{"compound": "isolated In adatom on clean β-Si3N4(0001)", "method": "rev-vdW-DF2", "remark": "the same calculation in r2SCAN+rVV10 missed its lab check on barriers; the search for paths was incomplete; the adatom is metastable, as it's lower once it enters or rearranges the surface; the surface is metastable, as it has a lower form", "lowest-barrier direction's hop activation energy [eV]": 0.431}
{"compound": "clean W(110)", "system": "S atom (bonded to 4 W of the surface) of reacted SF4 (split into S (on W) and 4 × F (on W)), coverage 0.88 per nm²", "method": "r2SCAN+rVV10", "remark": "other products may be lower", "distance from S to the nearest surface W atom [Å]": 2.39, "d_max(S–W_surf) [Å]": 2.90, "vertical offset Δz from the highest non-H atom of the pre-adsorption surface [Å]": 1.7}
{"compound": "diamond (110) face with all other surface sites capped by H atoms", "system": "reaction C2H4(g) → C2H4* (addition to dangling bonds; one C atom bonds to the bare site) at a bare C atom, a neighbouring C bears H, 1.07 nm² cell", "method": "transition-state theory on ωB97M-V//r2SCAN+rVV10 with a CCSD(T) cluster correction", "remark": "r2SCAN+rVV10 missed its lab check on barriers", "log10(rate/s⁻¹) per free site from the gas at 1 Torr, 700 °C": -0.5, "log10(rate/s⁻¹) per free site from the gas at 1 Torr, 900 °C": 0.0, "log10(rate/s⁻¹) per free site from the gas at 1 Torr, 1100 °C": 0.4}
{"compound": "the reaction WF6* → WF5* + F* on Si-terminated tetragonal WSi2(112) precovered with 4.8 CH3 per nm²", "system": "1.24 nm² cell", "method": "harmonic transition-state theory on rev-vdW-DF2", "remark": "this method missed its lab check on clean surfaces' barriers; the layer rearranges into a higher form than its reference, and a lower one may exist; DFT didn't follow the whole path; may be too fast, as any rise to the separated fragments isn't counted", "log10 of the forward rate constant in s⁻¹ at 200 °C": -6.1, "log10 of the forward rate constant in s⁻¹ at 300 °C": -2.9, "log10 of the forward rate constant in s⁻¹ at 400 °C": -0.6, "log10 of the probability of reaction per impinging gas molecule at 300 °C, provided the layer does not block it": -14.0}